Simulation summary

Within r²SCAN+rVV10, a single Ru adatom on Cu(110) under 1.5% of biaxial tension (remark: the adatom is metastable, as it's lower once it enters or rearranges the surface) is found to have an energy change on exchange with a surface atom of -0.234 eV.